Task: estimate the HSE06 result for neutral V_Ru (8-fold site) in intermetallic Hf3Ru4Al (R-3m) (32-atom cell).
Answer: DOS within ~0.4 eV of EF 0.290 states/eV per atom

Task: estimate the SOGGA result for Zr3Zn3N (Fd-3m).
Answer: DOS within ~0.4 eV of EF 0.635 states/eV per atom

Task: estimate the SOGGA result for P_As in yttrium iron arsenide (YFe4As2) (P42/mnm) (1 in 8).
Answer: DOS within ~0.4 eV of EF 0.944 states/eV per atom, spin polarisation near the Fermi level -34.44 %, net spin magnetisation per cell 34.76 μ_B and maximum atom-resolved spin moment 2.302 μ_B

Q: What does r2SCAN give for neutral Ni_Ga (site 2 of 3) in intermetallic Ni4AuGa3 (P4/mmm) (32-atom cell)?
A: The DOS within ~0.4 eV of EF is 0.555 states/eV per atom.

Q: What does MS-B86bl give for neutral Ba_i in barium titanium niobium oxide (Ba2TiNbO6) (Fm-3m) (30-atom cell)?
A: The DOS within ~0.4 eV of EF is 0.238 states/eV per atom.

Q: What does HSE06 give for neutral V_Zn (site 3 of 3) in ordered Mg0.25Zn0.75Cu (P4/mmm) (32-atom cell)?
A: The DOS within ~0.4 eV of EF is 0.221 states/eV per atom.

Task: estimate the HSEsol result for ZrCoGe (Pnma).
Answer: DOS within ~0.4 eV of EF 0.491 states/eV per atom

Task: estimate the r2SCAN result for intermetallic HfCo4Ga3 (P4/mmm).
Answer: DOS within ~0.4 eV of EF 0.619 states/eV per atom

Task: estimate the PBEsol result for Cd_In in InB3P2As2 (Amm2) (25% Cd).
Answer: DOS within ~0.4 eV of EF 0.095 states/eV per atom

Q: What does r2SCAN give for neutral O_i in strontium palladium indium germanide (Sr2Pd3InGe4) (P-4m2) (30-atom cell)?
A: The DOS within ~0.4 eV of EF is 0.380 states/eV per atom.

Q: What does HSE06 give for neutral V_Nb in intermetallic NbIn (I4/mmm) (24-atom cell)?
A: The DOS within ~0.4 eV of EF is 0.488 states/eV per atom.

Task: estimate the EV93 result for intermetallic Zr4CuGa (P4/mcc).
Answer: DOS within ~0.4 eV of EF 1.221 states/eV per atom

Task: estimate the PBEsol result for Hg_Al in intermetallic TiAl2 (I4/mmm) (1 in 18).
Answer: DOS within ~0.4 eV of EF 0.652 states/eV per atom

Q: What does PBEsol give for magnesium manganese silicide (MgMnSi) (P4/nmm)?
A: The DOS within ~0.4 eV of EF is 0.545 states/eV per atom, the spin polarisation near the Fermi level is -10.40 % and the maximum atom-resolved spin moment is 1.785 μ_B.

Q: What does HSE06 give for intermetallic ZrIn3 (I4/mmm)?
A: The DOS within ~0.4 eV of EF is 0.303 states/eV per atom.

Task: estimate the BEEF-vdW result for Ca2Au4Zn3Sn (P-4m2).
Answer: DOS within ~0.4 eV of EF 0.392 states/eV per atom

Q: What does BEEF-vdW give for Sc6RuIr4 (Immm)?
A: The DOS within ~0.4 eV of EF is 0.472 states/eV per atom and the Sc6Ir5–Sc6Ru5 mixing energy (Immm endmembers as reference) is -8.514 meV/atom.

Q: What does WC give for neutral C_i in calcium scandium selenide (CaScSe2) (P4/nmm) (32-atom cell)?
A: The DOS within ~0.4 eV of EF is 0.322 states/eV per atom.

Task: estimate the PBEsol result for Al_Fe in manganese iron silicide (MnFeSi) (P-62m) (11.1% Al).
Answer: DOS within ~0.4 eV of EF 0.680 states/eV per atom, spin polarisation near the Fermi level 3.16 %, net spin magnetisation per cell 35.58 μ_B and maximum atom-resolved spin moment 2.755 μ_B

Task: estimate the r2SCAN result for Ga_Al (site 1 of 2) in intermetallic Ti3TaAl4 (C2/m) (1 in 16).
Answer: DOS within ~0.4 eV of EF 0.676 states/eV per atom

Q: What does PBEsol give for intermetallic Pd7Cu5 (C2/m)?
A: The DOS within ~0.4 eV of EF is 1.068 states/eV per atom.

Q: What does r2SCAN give for intermetallic Co7Ag5Cu2 (P3m1)?
A: The DOS within ~0.4 eV of EF is 0.599 states/eV per atom, the spin polarisation near the Fermi level is -54.83 % and the maximum atom-resolved spin moment is 2.020 μ_B.

Q: What does LDA give for RuRh2Al3 (P4/mmm)?
A: The DOS within ~0.4 eV of EF is 0.314 states/eV per atom.

Q: What does optB88-vdW give for intermetallic Co10NiCu (P3m1)?
A: The DOS within ~0.4 eV of EF is 1.019 states/eV per atom, the spin polarisation near the Fermi level is -44.82 % and the maximum atom-resolved spin moment is 1.571 μ_B.

Q: What does MVS give for Pt4Ti3PdSi2Ge2 (I4mm)?
A: The DOS within ~0.4 eV of EF is 0.442 states/eV per atom.

Task: estimate the r2SCAN result for Co2Pt3Cu3 (R3m).
Answer: DOS within ~0.4 eV of EF 0.735 states/eV per atom, spin polarisation near the Fermi level -31.50 % and maximum atom-resolved spin moment 2.100 μ_B

Task: estimate the r2SCAN result for Ir_Fe in L12 Fe3Pt (1 in 24).
Answer: DOS within ~0.4 eV of EF 0.826 states/eV per atom, spin polarisation near the Fermi level -65.36 %, net spin magnetisation per cell 70.97 μ_B and maximum atom-resolved spin moment 3.022 μ_B

Task: estimate the AM05 result for Zn_Ge (site 1 of 2) in strontium lanthanum ruthenium germanide (SrLaRu2Ge2) (P4mm) (1 in 8).
Answer: DOS within ~0.4 eV of EF 0.637 states/eV per atom

Task: estimate the PBEsol result for Zn substituting for Cu in Ca3Pt3Cu (Cmcm) (1 in 6).
Answer: DOS within ~0.4 eV of EF 0.404 states/eV per atom

Task: estimate the HSE06 result for WTlOBr4 (C2/m).
Answer: DOS within ~0.4 eV of EF 0.397 states/eV per atom

Q: What does vdW-DF3-opt1 give for Ni_Al (8-fold site) in intermetallic Pd5Al3 (Pbam) (1 in 12)?
A: The DOS within ~0.4 eV of EF is 0.294 states/eV per atom.

Task: estimate the r2SCAN+SOC result for neutral v_N (site 3 of 3) in tantalum vanadium nitride (Ta3V2N5) (P-6m2) (40-atom cell).
Answer: DOS within ~0.4 eV of EF 0.171 states/eV per atom